DFT results

We ran PBEsol on rhombohedral MgCd$_4$Se$_5$ (magnesium cadmium selenide) in R3m, no. 160 ((0001) biaxial strain, ε = -2.4%) (remark: without LO-TO splitting) and found that its top optical phonon is 305 cm⁻¹. We ran PBEsol on monoclinic PbGe$_9$ (lead germanide) in Cm, no. 8 (remark: without LO-TO splitting) and found that its top optical phonon is 276 cm⁻¹. When Sb2O2S in C2/c is calculated with r2SCAN (remark: without LO-TO splitting), the top optical phonon is 558 cm⁻¹. We ran PET-OMAD-S (machine-learned potential) on rhombohedral Nb$_2$V$_2$C$_3$ (niobium vanadium carbide) in R3m, no. 160 (remark: without LO-TO splitting) and found that its top optical phonon is 657 cm⁻¹. When trigonal SnSiC in P-3m1, no. 164 (+3% [1-100] uniaxial strain) is calculated with PBEsol (remark: without LO-TO splitting), the top optical phonon is 830 cm⁻¹. When orthorhombic BeZn$_2$S$_3$ (beryllium zinc sulfide) in Imm2, no. 44 is calculated with BLYP+U (remark: without LO-TO splitting), the top optical phonon is 493 cm⁻¹. We ran PBEsol on monoclinic RbAg$_2$AuS$_2$ (rubidium silver gold sulfide) in C2/m, no. 12 (remark: without LO-TO splitting) and found that its top optical phonon is 354 cm⁻¹. We ran HISS on hexagonal Hf$_2$Zr$_2$Al$_3$ intermetallic in P6/mmm, no. 191 (remark: without LO-TO splitting) and found that its top optical phonon is 412 cm⁻¹.